First-principles data

Within PBEsol, monoclinic Bi$_{4}$As$_{3}$Se (Pm) is found to have a cell volume per atom of 27.0 Å^3/atom.
Within r2SCAN, the (10-14) surface of Tm2Fe17C3 (R-3m) is found to have a surface energy σ of 2.40 J/m².
Within phonons alone in PBEsol, with the spins held in order, at 300 K, rhombohedral GaCo$_{4}$Fe$_{2}$Si (R$\bar{3}$m) is found to have a phonon-limited electron mean free path at 300 K of 19.2 nm and a phonon-limited electrical resistivity at 300 K of 6.47 μΩ-cm.
Within HSE06, tetragonal Bi$_{3}$Ba$_{5}$O (I4/mcm) is found to have a computed E$_{g}$^dir of 0.44 eV.
Within r²SCAN with the gap of HSE06, with independent particles, CaNb2O6 (Pbcn) is found to have a film extinction coefficient at 532 nm of 0.00 and an index of refraction of the film at 532 nm of 2.16.
Within PBEsol, with HSE06's band energies, CdI2-type SnSe$_{2}$ is found to have a weighted electron mobility μ(m*$_{DOS}$/m$_{e}$)^(3/2) of 130 cm²/(V s) and a c-axis electron mobility (tetragonal, trigonal or hexagonal) of 72 cm²/(V s).
Within r2SCAN, a monoclinic OsGe$_{2}$(110) slab (C2/m) is found to have a vacuum work function of 4.78 eV.
Within r2SCAN, tetragonal CdAs$_{2}$ (I4$_{1}$22) is found to have a computed E$_{g}$^dir of 1.19 eV.
orthorhombic Mo$_{2}$WTi$_{3}$B$_{4}$ (Amm2) was studied in r2SCAN, where its ρ$_{ph}$(300 K) along the best-conducting direction (r2SCAN) equals 7.64 μΩ-cm, its resistivity ratio of the least conductive to the most conductive direction at the r2SCAN level equals 2.19, its ρ$_{ph}$(77 K) from Ziman's formula with r2SCAN equals 0.75 μΩ-cm, its temperature coefficient of the phonon-limited resistivity at 300 K equals 0.450 % per K, its τ$_{Drude}$ (300 K, r2SCAN) equals 26.2 fs and its plasma energy ħω_p (r2SCAN) equals 3.95 eV.
Within isotropic Eliashberg theory in r²SCAN, tetragonal Al$_{4}$ZnNi (I4$_{1}$/amd) is found to have a superconducting critical temperature T$_{c}$ from the isotropic Eliashberg equations of 0.0 K.
Tb6DyTe8 (Fm-3m) was studied in r²SCAN+rVV10 (remark: 4f levels left out), where its computed band gap equals 0.00 eV.
monoclinic BaFePO$_{4}$F$_{2}$ (P2$_{1}$/c) was studied in r²SCAN+U, where its bulk modulus K equals 86 GPa.
Within r²SCANh, GeSi7 (P-43m) is found to have a high-frequency relative permittivity of 11.43, a wavenumber of the lowest optical phonon at the Γ point of 132 cm-1 and an ω$_{max}$(Γ) with LO–TO splitting of 514 cm-1.
The (011) surface of Pd4GeSb (Pnma) was studied in r2SCAN, where its vacuum work function equals 4.55 eV.
Within r2SCAN, the (02-21) surface of ThSc2Co9 (R-3m) is found to have a surface energy σ of 1.97 J/m².
Y2TeS2 (P-3m1) was studied in r²SCAN+rVV10, where its lattice thermal conductivity along the a axis at 300 K from the Boltzmann transport equation with r2SCAN equals 3.10 W/mK, its BTE-calculated b-direction phonon thermal conductivity κ$_{ph}$ at 300 K in r2SCAN equals 3.10 W/mK, its κ$_{L}$,c(300 K) from DFT (r2SCAN) + phonon BTE equals 3.80 W/mK, its Λ$_{50}$ at 300 K (phonon BTE, r2SCAN) equals 19.7 nm, its average LTC at 300 K excluding isotope scattering, from r2SCAN Boltzmann transport calculations equals 3.37 W/mK and its four-phonon scattering fraction for heat-carrying modes at 300 K from the Boltzmann transport equation with r2SCAN equals 8.0 %.
Within Boltzmann equation in r²SCAN, tetragonal SnZnCuAgTe$_{4}$ (I$\bar{4}$) is found to have a fraction of the phonon thermal conductivity carried by interband tunneling at 300 K (r2SCAN BTE) of 2.26 % and a mean relative phonon linewidth at 300 K (r2SCAN) of 2.1 %.
Within r²SCAN+rVV10, monoclinic BiHgNa$_{3}$ (P2$_{1}$/m) is found to have a formation energy per atom of -0.40 eV/atom.
Measurements on In0.25Ga0.75As (alloy, F-43m) find a band gap of 1.18 eV (film, strained on GaAs, optical measurement). luzonite-type Ga$_{3}$InAs$_{4}$ was studied in HSE06, where its computed band gap equals 1.00 eV.
Within r2SCAN, orthorhombic Cr$_{2}$Nb$_{2}$C$_{3}$ (Cmcm) (wavelength: 633, thickness: 10) is found to have a CIELAB b* of 3, a C* (CIE L*C*h) of 3, a solar absorption efficiency of a flat surface of 43 %, a daylight transmittance at a film thickness of 10 nm of 21 %, an energy width of the hyperbolic regime of 0.00 eV and a reflectance difference between polarizations at 633 nm of 4 points.
Within r²SCAN+rVV10, rock-salt ZrSe is found to have a ρ of 6.96 g/cm3, a decomposition energy (negative if stable) of 393 meV atom⁻¹, a cohesive energy per atom of 5.54 eV/atom and a total density of states (TDOS) at E$_{F}$ of 0.76 per eV per atom.
Mg2Ga2Te2S3 (P-3m1) was studied in HSE06, where its computed band gap equals 2.27 eV.
Within r2SCAN, beta-MgPd3 (Pm-3m) is found to have a ρ of 9.39 g/cm3, a decomposition energy (negative if stable) of 8 meV atom⁻¹, a cohesive energy per atom of 3.97 eV/atom and a total density of states (TDOS) at E$_{F}$ of 0.91 per eV per atom.
orthorhombic Tl$_{2}$Ho$_{5}$Sb$_{2}$ (Cmce) was studied in PBEsol, where its modulus of rigidity equals 30 GPa and its E equals 79 GPa.
Within r2SCAN, rhombohedral V$_{2}$TaC$_{2}$ (R$\bar{3}$m) is found to have a net magnetization of 0.00 Bohr magnetons per atom.
orthorhombic NiHfY (Cmcm) was studied in r²SCAN+rVV10, where its formation energy per atom equals -0.22 eV/atom.
orthorhombic AlZnSbTe (Pmn2$_{1}$) (temperature: 300, grain: 20) was studied in r2SCAN, where its lattice thermal conductivity along the most conductive direction at 300 K (BTE, r2SCAN) equals 14.98 W/mK, its average LTC at 300 K excluding isotope scattering, from r2SCAN Boltzmann transport calculations equals 14.79 W/mK, its four-phonon scattering fraction for heat-carrying modes at 300 K from the Boltzmann transport equation with r2SCAN equals 13.9 %, its Λ$_{50}$ at 300 K (phonon BTE, r2SCAN) equals 204.3 nm, its lattice thermal conductivity along the a axis at 300 K from the Boltzmann transport equation with r2SCAN equals 14.98 W/mK and its BTE-calculated b-direction phonon thermal conductivity κ$_{ph}$ at 300 K in r2SCAN equals 14.16 W/mK.
tetragonal ZnCd$_{2}$MgSe$_{4}$ (I$\bar{4}$2m) was studied in r²SCAN+rVV10, where its modulus of rigidity equals 18 GPa and its E equals 48 GPa.
Within r2SCAN, Ag2FeSnS4 (I-42m) is found to have a Λ$_{50}$ at 300 K (phonon BTE, r2SCAN) of 19.2 nm and a four-phonon scattering fraction for heat-carrying modes at 300 K from the Boltzmann transport equation with r2SCAN of 31.8 %.
Within HSE06, β-VAgO$_{3}$ (Cm) is found to have a static ε$_{r}$ of 13.2.
Within r2SCAN, D03 W$_{3}$Ta is found to have a √⟨v_F²⟩ of 8.44 10⁵ m/s, a plasma frequency ω$_{p}$ along a of 6.94 eV, a b-axis plasma energy ħω_p of 6.94 eV and a plasma frequency ω$_{p}$ along c of 6.94 eV.
Within r2SCAN, tetragonal FeCu$_{2}$GeSe$_{4}$ (I$\bar{4}$2m) is found to have a modulus of rigidity of 28 GPa and an E of 73 GPa.